Relaxed structures from a DFT study of Sn on Si's site next to interstitial F in SiO2 (P3221)

They can include metastable forms and reference structures, such as a clean host or a free molecule. Learned potentials proposed many of the starting structures, and made any amorphous part.

A periodic cell (FO96Si47Sn, net moment 1 μB), relaxed in HSE06:
145
Lattice="-12.4556 4.3147 0 -2.4911 -12.9442 0 7.4733 4.3147 10.9336" pbc="T T T"
Si -6.141 -10.699 0.016
Si -8.577 -6.39 0.036
Si -8.631 2.196 0.036
O -2.279 -6.079 0.578
O -11.866 -5.965 0.597
O -4.704 -10.467 0.703
O -7.138 -6.104 0.691
O -4.755 -1.863 0.686
O -9.757 -1.806 0.73
O -12.215 2.527 0.684
O -7.205 2.453 0.719
O -12.259 -2.566 1.026
O -4.691 -6.82 1.137
O -7.256 -2.526 1.103
O -2.255 -2.524 1.113
O -9.726 1.782 1.136
O -9.551 -6.889 1.227
O -4.702 1.797 1.152
O -2.244 -11.223 1.334
Si -1.235 -6.587 1.703
Si -11.016 -6.572 1.823
Si -6.118 -6.577 1.845
Si -8.667 -2.258 1.83
Si -3.688 -2.287 1.82
Si -6.131 2.036 1.846
Si -11.164 2.054 1.813
Si -3.709 -10.898 1.904
O -1.699 -7.971 2.398
O -11.68 -7.92 2.414
O -6.615 -7.943 2.542
O -9.133 -3.623 2.544
O 0.795 -3.631 2.492
O -4.15 -3.64 2.565
O -6.609 0.675 2.553
O -1.762 0.713 2.614
O -1.082 -5.44 2.837
O -8.513 -1.096 2.938
O -3.596 -1.118 2.927
O 1.42 -1.098 2.92
O -6.022 3.215 2.938
O -3.625 -9.695 2.982
O -10.932 -5.487 3.015
O -6.02 -5.428 2.974
Si -7.564 -8.638 3.648
Si -2.599 -8.607 3.578
Si -0.152 -4.352 3.579
Si -10.088 4.344 3.573
Si -10.029 -4.333 3.68
Si -5.107 -4.307 3.682
Si -7.576 0.003 3.654
Si -2.684 -0.035 3.693
O -3.452 -7.426 4.25
O -8.506 -7.535 4.349
O -1.076 -3.252 4.305
O -8.519 1.12 4.33
O 1.451 1.131 4.3
O -10.995 -3.253 4.377
O -6.056 -3.199 4.366
O -3.634 1.033 4.435
O -1.643 -9.288 4.688
O 0.773 -5.06 4.692
O -9.127 3.659 4.672
O -9.067 -4.992 4.791
O -4.208 -4.988 4.84
O -1.742 -0.756 4.783
O -6.65 -0.676 4.783
O -4.155 3.592 4.768
Si -3.67 -6.379 5.445
Si -8.673 2.305 5.415
Si 1.315 2.291 5.409
Si -8.639 -6.386 5.471
Si 1.276 -6.384 5.452
Si -1.228 -2.127 5.452
Si -6.198 -2.048 5.493
Si -3.72 2.229 5.514
O 2.731 2.539 6.138
O -7.262 2.596 6.133
O -7.215 -6.156 6.187
O -2.3 -6.089 6.233
O -4.775 -1.825 6.215
O 0.177 -1.839 6.183
O -9.79 -1.745 6.193
O -2.295 2.46 6.223
O -4.746 -7.03 6.458
O -2.302 -2.65 6.533
O 2.696 -2.458 6.519
O 0.234 1.836 6.513
O 0.196 -6.847 6.554
O -7.315 -2.476 6.569
O -4.806 1.822 6.633
O -7.241 6.107 6.567
Si -6.132 -6.747 7.216
Si -1.193 -6.561 7.306
Si -3.677 -2.296 7.294
Si -8.713 -2.188 7.309
Si 1.294 -2.237 7.278
Si -1.159 2.042 7.289
Si -6.251 2.093 7.284
Si 3.789 2.074 7.263
O -6.807 0.741 7.95
O -4.193 4.864 7.914
O -1.665 -7.921 8.024
O 3.302 -7.878 8.026
O -4.152 -3.662 8.027
O 0.866 -3.608 8.011
O -1.548 0.668 8.031
O 3.294 0.725 7.99
O -5.86 -5.658 8.37
O -1.012 -5.405 8.413
O 3.821 -5.345 8.439
O -3.392 -1.141 8.371
O 1.424 -1.063 8.379
O -6.135 3.209 8.442
O -1.017 3.2 8.402
O 3.929 3.241 8.365
F -5.909 -1.848 8.867
Si 2.366 -8.62 9.107
Si -5.001 -4.515 9.062
Si -0.064 -4.313 9.123
Si 4.633 -4.107 9.087
Si -2.508 -0.033 9.121
Si 2.318 0.068 9.097
Si -5.122 4.271 9.096
Si -0.105 4.309 9.124
O 3.657 -2.911 9.577
O 1.345 1.188 9.725
O 1.415 -7.548 9.838
O -1.005 -3.221 9.84
O -3.48 1.069 9.786
O -5.999 5.421 9.802
O -1.081 5.382 9.827
O -6.177 -3.644 9.886
O 0.863 -5.018 10.239
O -4.158 3.581 10.187
O 5.792 3.606 10.209
O -4.08 -5.052 10.251
O -1.624 -0.716 10.284
O 3.187 -0.52 10.329
O 0.822 3.668 10.277
O 5.363 -4.491 10.475
Si 3.718 -1.942 10.879
Sn -6.169 -1.809 10.862
Si -3.671 2.221 10.898
Si 1.28 2.266 10.923
Si 6.284 2.251 10.924

A periodic cell (FO96Si47Sn, net moment 1 μB), relaxed in HSE06:
145
Lattice="-12.4556 4.3147 0 -2.4911 -12.9442 0 7.4733 4.3147 10.9336" pbc="T T T"
Si -6.114 -10.673 0.024
Si -11.174 -2.099 0.007
Si -1.219 -2.079 0.008
Si -8.55 2.038 0.01
O -2.249 -6.136 0.616
O -11.866 -5.833 0.641
O -4.661 -10.42 0.673
O -7.139 -6.073 0.662
O -4.728 -1.926 0.713
O -9.778 -1.795 0.746
O -7.152 2.323 0.732
O -12.239 2.492 0.677
O -12.241 -2.606 1.104
O -7.264 -2.471 1.078
O -9.731 1.902 1.086
O -9.554 -6.889 1.16
O -4.697 -6.808 1.157
O -2.241 -2.542 1.167
O -4.627 1.843 1.211
O -2.242 -11.176 1.385
Si -6.136 -6.552 1.832
Si -1.215 -6.593 1.769
Si -10.991 -6.526 1.802
Si -8.662 -2.217 1.827
Si -11.163 2.094 1.801
Si -3.721 -10.864 1.914
Si -3.674 -2.312 1.864
Si -6.074 2.02 1.883
O -11.675 -7.881 2.356
O -6.654 -7.913 2.521
O -1.729 -7.934 2.506
O 0.841 -3.578 2.545
O -4.126 -3.663 2.614
O -9.093 -3.578 2.572
O -6.495 0.655 2.618
O -1.797 0.737 2.586
O -1.059 -5.393 2.842
O -8.501 -1.032 2.909
O 1.405 -1.035 2.884
O -6.042 3.239 2.939
O -3.666 -9.672 3.006
O -10.848 -5.493 3.029
O -6.05 -5.404 2.964
O -3.6 -1.125 2.954
Si -10.085 4.397 3.522
Si -7.582 -8.609 3.643
Si -0.134 -4.315 3.604
Si -2.662 -8.589 3.651
Si -9.993 -4.305 3.693
Si -5.135 -4.302 3.698
Si -7.555 0.032 3.661
Si -2.689 -0.019 3.686
O 1.471 1.204 4.237
O -3.548 -7.436 4.334
O -6.078 -3.165 4.341
O -1.081 -3.236 4.342
O -8.487 1.192 4.273
O -8.509 -7.505 4.363
O -11 -3.247 4.366
O -3.638 1.046 4.43
O -9.14 3.713 4.635
O 0.766 -5.053 4.719
O -4.149 3.619 4.743
O -1.733 -9.281 4.777
O -9.038 -4.95 4.821
O -6.71 -0.665 4.835
O -1.719 -0.722 4.767
O -4.284 -4.983 4.887
Si 1.275 2.276 5.418
Si -8.664 2.363 5.369
Si -8.654 -6.361 5.493
Si -3.722 -6.356 5.51
Si 1.248 -6.397 5.461
Si -6.242 -2.051 5.499
Si -1.231 -2.087 5.467
Si -3.722 2.257 5.492
O -7.258 2.688 6.087
O -7.244 -6.158 6.242
O -2.32 -6.041 6.23
O -9.827 -1.769 6.218
O -4.828 -1.812 6.234
O 0.178 -1.825 6.197
O -2.296 2.487 6.204
O 2.663 2.544 6.187
O 0.144 -6.893 6.528
O 2.711 -2.438 6.464
O 0.192 1.692 6.462
O -4.757 -6.946 6.601
O -7.353 -2.519 6.556
O -2.322 -2.546 6.569
O -4.814 1.86 6.606
O -7.287 6.14 6.558
Si -1.187 1.954 7.247
Si -6.268 2.132 7.234
Si -6.175 -6.686 7.314
Si -1.227 -6.559 7.299
Si -3.723 -2.273 7.306
Si 1.319 -2.261 7.252
Si -8.738 -2.226 7.319
Si 3.751 2.076 7.282
O -6.872 0.764 7.816
O -1.685 0.585 7.939
O -1.782 -7.884 8.02
O 3.243 -7.91 8.021
O -4.202 -3.635 8.026
O 0.906 -3.649 7.962
O 3.284 0.706 7.987
O -4.197 4.907 8.012
O -0.979 -5.414 8.399
O 3.824 -5.359 8.418
O 1.466 -1.132 8.391
O -0.95 3.055 8.396
O -6.144 3.205 8.431
O 3.886 3.221 8.408
O -5.972 -5.553 8.453
O -3.575 -1.149 8.456
Si -7.752 0.162 9.029
Si 2.333 -8.634 9.132
Si -4.868 -4.599 9.097
Si -0.032 -4.316 9.093
F -6.681 -2.752 9.146
Si -2.595 -0.044 9.115
Si 2.358 0 9.104
Si -0.071 4.185 9.119
Si -5.164 4.267 9.137
O 3.724 -3.04 9.67
O -0.964 -3.197 9.782
O -3.498 1.099 9.797
O 1.36 1.055 9.792
O -6.079 5.402 9.817
O 1.406 -7.542 9.866
O -3.719 -5.366 9.902
O -1.09 5.044 10.018
O 1.007 3.578 10.145
O 0.872 -5.004 10.238
O -1.647 -0.716 10.232
O -6.766 -0.25 10.231
O 5.758 3.596 10.237
O 3.281 -0.591 10.289
O -4.242 3.57 10.256
O -5.512 -3.906 10.461
Si -1.094 -2.062 10.92
Si 3.759 -2 10.906
Sn -6.128 -1.934 10.877
Si 1.329 2.207 10.915

A periodic cell (FO96Si47Sn, charge -1), relaxed in HSE06:
145
Lattice="-12.4556 4.3147 0 -2.4911 -12.9442 0 7.4733 4.3147 10.9336" pbc="T T T"
Si -6.128 -10.719 0.042
Si -8.614 2.246 0.002
Si -8.577 -6.392 0.059
O -2.276 -6.096 0.553
O -11.898 -5.955 0.583
O -4.7 -10.497 0.731
O -7.138 -6.112 0.724
O -4.766 -1.873 0.691
O -9.76 -1.833 0.695
O -12.25 2.48 0.71
O -7.185 2.456 0.711
O -12.256 -2.591 0.981
O -2.277 -2.579 1.077
O -7.263 -2.538 1.103
O -9.717 1.864 1.112
O -9.565 -6.887 1.232
O -4.685 -6.806 1.167
O -4.698 1.768 1.168
O -2.188 -11.142 1.347
Si -1.219 -6.591 1.672
Si -11.054 -6.561 1.788
Si -8.682 -2.265 1.814
Si -3.683 -2.292 1.811
Si -6.13 2.032 1.847
Si -11.152 2.073 1.807
Si -3.646 -10.882 1.907
Si -6.112 -6.573 1.874
O -11.679 -7.919 2.406
O -1.685 -7.938 2.415
O -9.146 -3.618 2.549
O -11.575 0.684 2.509
O -6.602 -7.938 2.578
O -4.155 -3.624 2.586
O -6.621 0.679 2.564
O -1.696 0.735 2.657
O -1.036 -5.415 2.773
O -8.537 -1.085 2.905
O -3.552 -1.097 2.882
O 1.396 -1.08 2.919
O -6.013 3.215 2.937
O -3.628 -9.668 2.991
O -10.946 -5.491 3.002
O -6.021 -5.416 2.996
Si -2.593 -8.588 3.574
Si -0.113 -4.351 3.554
Si -7.607 0.005 3.646
Si -10.103 4.363 3.553
Si -7.56 -8.648 3.667
Si -10.044 -4.348 3.672
Si -5.108 -4.293 3.704
Si -2.652 -0.03 3.688
O -3.441 -7.405 4.256
O -1.049 -3.254 4.266
O -8.555 1.126 4.308
O 1.445 1.15 4.293
O -8.502 -7.552 4.378
O -11.009 -3.275 4.383
O -6.059 -3.186 4.383
O -3.63 1.017 4.428
O -1.631 -9.261 4.688
O 0.774 -5.079 4.686
O -9.152 3.669 4.661
O -9.073 -5.007 4.778
O -1.758 -0.784 4.797
O -6.709 -0.683 4.789
O -4.158 3.568 4.781
O -4.203 -4.977 4.852
Si -8.708 2.31 5.396
Si 1.315 2.311 5.398
Si -8.636 -6.386 5.483
Si -3.671 -6.37 5.458
Si 1.275 -6.399 5.453
Si -1.278 -2.178 5.45
Si -6.207 -2.033 5.513
Si -3.744 2.195 5.522
O 2.729 2.539 6.137
O -7.298 2.597 6.116
O -7.217 -6.142 6.199
O 0.1 -1.891 6.238
O -9.781 -1.771 6.179
O -4.781 -1.764 6.2
O -2.3 -6.086 6.25
O -2.331 2.417 6.259
O -4.756 -7.032 6.448
O -2.393 -2.758 6.449
O 2.648 -2.456 6.485
O 0.227 1.863 6.496
O 0.197 -6.844 6.563
O -7.308 -2.492 6.592
O -4.858 1.786 6.612
O -7.244 6.117 6.58
Si -6.13 -6.741 7.231
Si -1.191 -6.554 7.32
Si -3.721 -2.326 7.287
Si 1.267 -2.258 7.286
Si -8.716 -2.214 7.313
Si -1.155 2.046 7.295
Si -6.297 2.08 7.274
Si 3.78 2.071 7.267
O -4.204 4.838 7.869
O -1.656 -7.913 8.042
O 3.275 -7.91 8.007
O -4.274 -3.653 8.002
O 0.895 -3.631 8.043
O 3.284 0.715 7.984
O -6.896 0.766 7.952
O -1.468 0.678 8.07
O -3.22 -1.197 8.309
O -5.857 -5.71 8.412
O -0.997 -5.404 8.429
O 3.797 -5.378 8.44
O 1.415 -1.072 8.372
O -6.154 3.21 8.416
O -1.021 3.225 8.386
O 3.901 3.23 8.379
F -5.696 -1.451 8.825
Si 2.356 -8.635 9.112
Si -5.101 -4.476 9.12
Si 4.617 -4.153 9.12
Si -2.458 -0.057 9.112
Si 2.316 0.049 9.094
Si -5.121 4.257 9.062
Si -0.107 4.313 9.133
Si -0.05 -4.323 9.153
O 3.619 -2.953 9.598
O -3.464 1.041 9.739
O 1.345 1.167 9.73
O 1.418 -7.553 9.845
O -5.988 5.408 9.777
O -0.98 -3.216 9.857
O -1.078 5.362 9.858
O -6.224 -3.726 9.95
O -4.156 3.55 10.142
O -3.983 -5.036 10.154
O 5.766 3.578 10.211
O 0.862 -5.033 10.276
O -1.598 -0.705 10.314
O 3.186 -0.545 10.32
O 0.824 3.647 10.268
O 5.275 -4.581 10.516
Sn -6.158 -1.925 10.689
Si 3.712 -1.97 10.879
Si -3.669 2.188 10.851
Si 1.275 2.25 10.923
Si 6.278 2.224 10.911

A periodic cell (FO96Si47Sn, net moment 1 μB), relaxed in DD-r2SCAN (41.7% exact exchange):
145
Lattice="-12.2604 4.2471 0 -2.4521 -12.7414 0 7.3562 4.2471 10.7833" pbc="T T T"
Si -6.032 -10.521 0.031
Si -8.422 -6.267 0.049
Si -8.473 2.187 0.046
O -2.206 -5.964 0.537
O -11.639 -5.889 0.566
O -4.625 -1.825 0.642
O -11.964 2.486 0.625
O -4.585 -10.319 0.672
O -6.973 -6.015 0.659
O -9.552 -1.781 0.683
O -7.038 2.429 0.681
O -12.028 -2.525 1.035
O -7.086 -2.484 1.134
O -2.164 -2.493 1.123
O -4.567 -6.719 1.157
O -9.517 1.745 1.167
O -4.581 1.754 1.188
O -2.153 -11.025 1.322
O -9.355 -6.778 1.25
Si -1.206 -6.498 1.672
Si -10.828 -6.49 1.804
Si -5.998 -6.498 1.831
Si -3.604 -2.272 1.792
Si -8.514 -2.248 1.809
Si -10.97 2.002 1.786
Si -6.02 1.981 1.833
Si -3.618 -10.756 1.878
O -1.686 -7.88 2.328
O -11.5 -7.833 2.359
O 0.764 -3.609 2.422
O -6.521 -7.859 2.487
O -9.003 -3.613 2.477
O -4.093 -3.62 2.497
O -6.539 0.625 2.489
O -1.709 0.648 2.552
O -1.087 -5.391 2.83
O -8.412 -1.12 2.941
O -3.545 -1.135 2.916
O 1.373 -1.107 2.904
O -5.945 3.125 2.946
O -3.574 -9.584 2.975
O -10.791 -5.429 3.003
O -5.937 -5.378 2.973
Si -2.575 -8.468 3.525
Si -0.179 -4.277 3.529
Si -9.959 4.285 3.523
Si -7.469 -8.499 3.609
Si -9.9 -4.262 3.631
Si -5.038 -4.235 3.636
Si -7.493 0.002 3.613
Si -2.652 -0.03 3.645
O -3.424 -7.272 4.146
O -1.095 -3.152 4.195
O -8.421 1.141 4.239
O 1.397 1.163 4.201
O -8.4 -7.374 4.257
O -10.845 -3.151 4.274
O -5.966 -3.105 4.279
O -3.587 1.075 4.318
O -1.626 -9.086 4.66
O 0.727 -4.928 4.674
O -9.024 3.646 4.653
O -8.957 -4.874 4.769
O -4.149 -4.872 4.81
O -1.753 -0.707 4.783
O -6.579 -0.626 4.763
O -4.112 3.587 4.758
Si -8.534 2.295 5.346
Si 1.315 2.289 5.334
Si -8.491 -6.263 5.403
Si -3.587 -6.26 5.364
Si 1.274 -6.25 5.378
Si -1.214 -2.085 5.384
Si -6.089 -1.992 5.429
Si -3.651 2.215 5.44
O 2.746 2.5 6.012
O -7.106 2.568 6.008
O -7.049 -6.061 6.063
O -2.197 -5.998 6.1
O -4.662 -1.774 6.115
O 0.204 -1.828 6.071
O -9.579 -1.698 6.063
O -2.219 2.419 6.113
O -4.611 -6.923 6.405
O 0.261 -6.735 6.516
O -2.242 -2.649 6.471
O -7.157 -2.456 6.52
O 2.695 -2.418 6.477
O 0.285 1.825 6.465
O -7.074 6.008 6.529
O -4.697 1.771 6.566
Si -6.017 -6.683 7.108
Si -1.15 -6.481 7.209
Si -3.615 -2.287 7.206
Si -8.567 -2.175 7.209
Si 1.278 -2.227 7.189
Si -6.149 2.036 7.174
Si -1.121 1.995 7.196
Si 3.743 2.013 7.167
O -4.15 4.725 7.748
O -6.754 0.699 7.79
O 3.214 0.665 7.841
O -1.649 -7.843 7.875
O 3.207 -7.795 7.87
O -4.155 -3.642 7.891
O 0.837 -3.599 7.884
O -1.519 0.618 7.896
O -5.794 -5.65 8.308
O -1.025 -5.361 8.345
O -3.311 -1.184 8.309
O 1.357 -1.078 8.303
O -1.027 3.12 8.331
O 3.834 3.141 8.298
O 3.735 -5.307 8.366
O -6.06 3.111 8.357
F -5.788 -1.752 8.752
Si -4.962 -4.479 8.948
Si 2.297 -8.49 8.984
Si -0.089 -4.251 9.014
Si 4.528 -4.043 8.957
Si -2.464 -0.037 9.006
Si 2.252 0.062 8.974
Si -5.06 4.196 8.959
Si -0.119 4.244 9.003
O 3.568 -2.842 9.429
O -3.438 1.077 9.616
O 1.308 1.207 9.569
O -5.917 5.37 9.617
O 1.364 -7.398 9.678
O -6.165 -3.604 9.738
O -1.013 -3.133 9.682
O -1.068 5.35 9.659
O -4.1 3.561 10.068
O 5.688 3.586 10.098
O -4.052 -4.932 10.16
O 0.824 -4.908 10.154
O -1.59 -0.653 10.196
O 3.116 -0.486 10.211
O 0.793 3.65 10.174
O 5.266 -4.375 10.337
Si 3.671 -1.896 10.73
Sn -6.049 -1.735 10.69
Si -3.594 2.204 10.741
Si 6.209 2.232 10.763
Si 1.282 2.254 10.78

A periodic cell (FO96Si47Sn, charge -1), relaxed in DD-r2SCAN (41.7% exact exchange):
145
Lattice="-12.2604 4.2471 0 -2.4521 -12.7414 0 7.3562 4.2471 10.7833" pbc="T T T"
Si -8.464 2.273 0.006
Si -6.015 -10.524 0.053
Si -8.421 -6.257 0.075
O -2.202 -5.967 0.512
O -11.667 -5.86 0.55
O -4.635 -1.814 0.645
O -11.99 2.45 0.649
O -4.579 -10.333 0.703
O -6.973 -6.007 0.697
O -9.555 -1.799 0.652
O -7.023 2.471 0.664
O -12.025 -2.54 0.996
O -7.091 -2.479 1.135
O -2.182 -2.522 1.095
O -9.5 1.834 1.144
O -4.56 -6.683 1.193
O -4.585 1.747 1.193
O -9.372 -6.759 1.259
O -2.098 -10.922 1.36
Si -1.192 -6.49 1.644
Si -10.867 -6.461 1.772
Si -3.601 -2.26 1.784
Si -8.526 -2.241 1.795
Si -10.95 2.03 1.78
Si -6.027 2.003 1.822
Si -3.562 -10.721 1.892
Si -5.993 -6.477 1.865
O -1.689 -7.832 2.345
O -11.508 -7.811 2.353
O -11.402 0.644 2.437
O -6.505 -7.84 2.525
O -9.009 -3.597 2.483
O -4.103 -3.591 2.512
O -6.562 0.654 2.483
O -1.651 0.682 2.593
O -1.04 -5.354 2.772
O -8.431 -1.098 2.912
O -3.508 -1.102 2.882
O 1.355 -1.08 2.903
O -5.939 3.143 2.94
O -3.588 -9.542 2.994
O -10.806 -5.414 2.993
O -5.941 -5.351 3.003
Si -2.575 -8.433 3.528
Si -0.134 -4.262 3.503
Si -9.975 4.316 3.507
Si -7.465 -8.494 3.627
Si -9.912 -4.26 3.626
Si -7.518 0.021 3.6
Si -2.622 -0.012 3.643
Si -5.038 -4.207 3.659
O -1.056 -3.131 4.146
O -3.418 -7.241 4.169
O -8.452 1.156 4.226
O 1.387 1.186 4.206
O -8.394 -7.372 4.283
O -10.855 -3.151 4.278
O -5.964 -3.077 4.301
O -3.583 1.074 4.317
O -9.041 3.669 4.639
O -1.612 -9.05 4.656
O 0.729 -4.928 4.675
O -8.965 -4.872 4.762
O -4.137 -4.844 4.82
O -1.765 -0.718 4.796
O -6.614 -0.61 4.755
O -4.122 3.575 4.773
Si -8.562 2.315 5.329
Si 1.316 2.322 5.326
Si -8.486 -6.247 5.417
Si -3.586 -6.231 5.387
Si 1.277 -6.248 5.38
Si -1.252 -2.118 5.374
Si -6.087 -1.954 5.447
Si -3.673 2.198 5.453
O -9.566 -1.708 6.05
O 2.749 2.516 6.009
O -7.133 2.587 5.988
O -7.05 -6.03 6.078
O -2.192 -5.979 6.12
O 0.138 -1.858 6.118
O -4.658 -1.7 6.105
O -2.251 2.397 6.148
O -4.617 -6.893 6.415
O -2.321 -2.745 6.375
O 0.267 -6.718 6.526
O -7.143 -2.434 6.543
O 2.657 -2.394 6.452
O 0.282 1.878 6.459
O -7.075 6.029 6.542
O -4.745 1.747 6.551
Si -6.017 -6.646 7.137
Si -1.142 -6.461 7.225
Si -3.643 -2.309 7.194
Si -8.565 -2.183 7.212
Si 1.257 -2.227 7.199
Si -6.192 2.039 7.164
Si -1.117 2.022 7.209
Si 3.736 2.027 7.17
O -4.155 4.731 7.72
O 3.189 -7.81 7.847
O -6.851 0.742 7.787
O 3.206 0.675 7.838
O -1.633 -7.825 7.89
O -4.255 -3.622 7.86
O 0.864 -3.602 7.914
O -1.441 0.649 7.938
O -3.12 -1.239 8.246
O 1.349 -1.068 8.301
O -6.073 3.128 8.33
O -1.036 3.168 8.324
O 3.811 3.15 8.306
O -5.807 -5.658 8.352
O -1.002 -5.35 8.365
O 3.711 -5.324 8.369
F -5.549 -1.355 8.706
Si -5.057 4.197 8.931
Si 2.296 -8.488 8.985
Si -5.087 -4.387 8.999
Si -0.068 -4.245 9.044
Si 4.505 -4.067 8.987
Si -2.411 -0.052 8.999
Si 2.25 0.066 8.973
Si -0.121 4.274 9.011
O 3.529 -2.867 9.458
O -3.422 1.051 9.574
O 1.31 1.212 9.572
O -5.911 5.364 9.603
O 1.377 -7.387 9.684
O -6.219 -3.59 9.741
O -0.983 -3.119 9.707
O -1.058 5.376 9.671
O -4.097 3.535 10.025
O -3.998 -4.872 10.085
O 5.667 3.57 10.098
O 0.839 -4.905 10.185
O -1.56 -0.632 10.225
O 3.115 -0.49 10.205
O 0.787 3.654 10.174
O 5.197 -4.455 10.362
Sn -6.045 -1.841 10.537
Si 3.664 -1.902 10.735
Si -3.592 2.177 10.698
Si 6.207 2.221 10.753
Si 1.276 2.261 10.78

A periodic cell (FO96Si47Sn, net moment 1 μB), relaxed in r2SCAN:
145
Lattice="-12.2978 4.2601 0 -2.4596 -12.7802 0 7.3787 4.2601 10.8319" pbc="T T T"
Si -6.045 -10.539 0.03
Si -8.447 -6.279 0.05
Si -8.498 2.237 0.033
O -2.19 -5.975 0.528
O -6.972 -6.032 0.642
O -11.649 -5.898 0.557
O -4.618 -1.804 0.627
O -11.979 2.508 0.618
O -4.573 -10.347 0.657
O -9.556 -1.786 0.657
O -7.039 2.481 0.656
O -12.042 -2.55 1.065
O -4.558 -6.757 1.182
O -7.08 -2.507 1.158
O -2.151 -2.498 1.151
O -9.518 1.752 1.181
O -4.579 1.76 1.21
O -9.364 -6.807 1.277
O -2.141 -11.106 1.389
Si -1.205 -6.53 1.689
Si -10.859 -6.522 1.819
Si -6.014 -6.536 1.839
Si -8.535 -2.271 1.812
Si -3.617 -2.287 1.801
Si -10.991 1.999 1.793
Si -6.044 1.991 1.834
Si -3.636 -10.81 1.899
O -1.704 -7.929 2.332
O -11.541 -7.884 2.358
O -11.517 0.603 2.401
O -6.545 -7.92 2.478
O -9.034 -3.657 2.464
O -4.115 -3.67 2.469
O -6.579 0.608 2.461
O -1.747 0.613 2.544
O -1.108 -5.423 2.868
O -3.614 -9.636 3.017
O -10.848 -5.464 3.043
O -5.98 -5.422 3.009
O -3.595 -1.172 2.971
O -8.461 -1.145 2.97
O 1.364 -1.137 2.95
O -5.994 3.12 2.986
Si -0.181 -4.285 3.537
Si -7.506 -8.525 3.63
Si -2.603 -8.499 3.552
Si -9.944 -4.273 3.647
Si -5.062 -4.257 3.644
Si -7.528 0.001 3.619
Si -9.998 4.292 3.55
Si -2.69 -0.038 3.672
O -3.472 -7.291 4.16
O -1.105 -3.124 4.166
O -8.47 1.154 4.238
O 1.379 1.172 4.218
O -8.444 -7.373 4.258
O -10.904 -3.136 4.261
O -6.001 -3.104 4.266
O -3.638 1.091 4.324
O -1.636 -9.092 4.706
O 0.725 -4.904 4.722
O -9.044 3.681 4.703
O -8.994 -4.856 4.816
O -4.156 -4.863 4.843
O -1.772 -0.678 4.838
O -6.594 -0.603 4.79
O -4.135 3.624 4.807
Si -8.508 -6.265 5.431
Si -3.592 -6.268 5.396
Si 1.287 -6.253 5.397
Si -1.204 -2.081 5.396
Si -6.094 -1.991 5.441
Si -8.549 2.303 5.373
Si 1.329 2.304 5.368
Si -3.658 2.231 5.47
O 2.789 2.521 6.019
O -7.093 2.568 6.016
O -7.041 -6.058 6.072
O -2.167 -6.008 6.098
O -4.642 -1.77 6.112
O 0.238 -1.816 6.065
O -9.572 -1.691 6.053
O -2.192 2.435 6.106
O -4.595 -6.931 6.48
O -2.21 -2.693 6.5
O 2.734 -2.438 6.534
O 0.322 1.832 6.536
O 0.3 -6.761 6.57
O -7.146 -2.48 6.561
O -4.675 1.766 6.636
O -7.063 6.02 6.587
Si -6.034 -6.697 7.156
Si -1.141 -6.512 7.239
Si -3.605 -2.32 7.221
Si -8.584 -2.2 7.228
Si 1.288 -2.241 7.218
Si -6.155 2.029 7.215
Si -1.118 2.004 7.232
Si 3.764 2.009 7.204
O -6.766 0.669 7.818
O -4.172 4.723 7.767
O -1.649 -7.899 7.882
O 3.204 -7.852 7.866
O -4.172 -3.69 7.883
O 0.829 -3.634 7.893
O -1.521 0.606 7.918
O 3.224 0.635 7.852
O -3.309 -1.218 8.35
O -5.856 -5.673 8.39
O -1.048 -5.399 8.407
O 3.732 -5.351 8.414
O 1.334 -1.094 8.358
O -6.104 3.11 8.415
O -1.069 3.135 8.387
O 3.822 3.127 8.368
F -5.764 -1.714 8.758
Si 2.293 -8.514 9.022
Si -5.025 -4.455 8.991
Si 4.538 -4.075 9
Si -2.477 -0.04 9.045
Si 2.251 0.06 9.012
Si -5.089 4.213 9.002
Si -0.134 4.271 9.039
Si -0.102 -4.263 9.054
O 3.572 -2.858 9.467
O -3.481 1.082 9.635
O 1.303 1.23 9.593
O -5.959 5.406 9.647
O 1.347 -7.398 9.698
O -6.233 -3.532 9.69
O -1.043 -3.128 9.705
O -1.08 5.418 9.666
O -4.12 3.592 10.133
O -4.094 -4.886 10.226
O 0.831 -4.888 10.218
O 5.707 3.634 10.164
O 0.778 3.689 10.239
O -1.595 -0.627 10.264
O 3.126 -0.476 10.268
O 5.28 -4.402 10.4
Si 3.689 -1.902 10.782
Sn -6.074 -1.776 10.765
Si -3.605 2.211 10.787
Si 1.29 2.276 10.827
Si 6.233 2.257 10.815
